According to DFT (r2SCAN), a film, in (101) orientation, of Au4Fe (about 8 Å thick ({551} on the underlying cubic axes), with Hg for the outermost Au) has an electron work function of 4.56 eV. According to DFT (LDA), the (110) surface of Y5P4S (space group I4/m) (12.5 Å film) has an electron work function of 3.69 eV. According to DFT (r2SCAN), the (11-20) facet of Al6Cu2CoRh (space group #156) (8.1 Å film) has an electron work function of 4.69 eV. At the r2SCAN+SOC level, the (010) facet of Cu4Ag5 (space group #42) (11.8 Å film) shows an electron work function of 4.27 eV. According to DFT (r2SCAN), the (001) facet of perovskite RuYO3 (7.7 Å film) (remark: doubtful: the cells may be in different spin or electronic states, so their differences needn't come from the stated change) has an electron work function of 4.15 eV. According to DFT (r2SCAN), the (100) facet of IrTaSr (space group #129) (6.8 Å film) has an electron work function of 3.34 eV. At the DFT (r2SCAN) level, the (0001) surface of Pt2NiCu9 (space group P-3m1) (12.5 Å film) (remark: doubtful: the k-mesh, or the interpolation on it, may be too coarse) shows an electron work function of 4.90 eV. According to DFT (r2SCAN), an atomically thin sheet of NiSe2 (space group #164) (2 layers) has an electron work function of 5.16 eV. According to DFT (LDA), the (110) facet of Al3AuRu2 (space group #123) (6.5 Å film) has an electron work function of 5.08 eV. At the TASK level, the (11-20) surface of BaPdZnAl (space group R3m) (8.7 Å film) shows an electron work function of 2.07 eV. According to DFT-PBEsol, a (110) film of RuPtP (about 8 Å thick, with Ir for the outermost Pt) has an electron work function of 4.98 eV. According to DFT-PBEsol, the (001) facet of Al2ZnAu8 (space group #2) (6.6 Å film) has an electron work function of 4.82 eV. At the hybrid DFT (HSE06) level, the (11-20) facet of ZnCo3 (space group #166) (5.0 Å film) shows an electron work function of 4.10 eV. According to rev-vdW-DF2, an atomically thin sheet of InRuI6 (space group #5) (1 layer) has an electron work function of 5.72 eV. According to DFT (LDA), the (111) surface of Ir3Rh (space group Pm-3m) (4.4 Å film) has an electron work function of 5.64 eV. According to DFT-PBEsol, the (11-20) facet of Co3Mn (space group #187) (4.9 Å film) (remark: doubtful: the cells may differ in a second way, such as a distortion that only some of them made, so their differences needn't come from the stated change) has an electron work function of 4.21 eV. At the HISS+SOC level, the (100) facet of PdNb2 (space group #69) (5.4 Å film) shows an electron work function of 3.81 eV. At the DFT-PBEsol level, the (100) facet of Sc5AsSe5 (space group #12) (17.1 Å film) shows an electron work function of 3.75 eV. At the hybrid DFT (HSE06) level, the (10-10) facet of CuRh3Ti2 (space group #164) (7.4 Å film) shows an electron work function of 4.02 eV. At the DFT (r2SCAN) level, the (10-10) surface of Ti4Ru (space group R-3m) (5.1 Å film) shows an electron work function of 3.42 eV. According to MS-PBEl, an atomically thin sheet of TiS5 (space group #63) (3 layers) (remark: doubtful) has an electron work function of 5.01 eV. According to DFT-PBEsol, the (0001) facet of Au2Pt7 (space group #162) (13.7 Å film) has an electron work function of 5.90 eV. At the HSE12s level, the (100) facet of RhIrBaB2 (space group #119) (5.8 Å film) shows an electron work function of 3.81 eV. At the hybrid DFT (HSE06) level, the (100) surface of YMn2B2 (space group I4/mmm) (6.9 Å film) (remark: doubtful) shows an electron work function of 3.71 eV.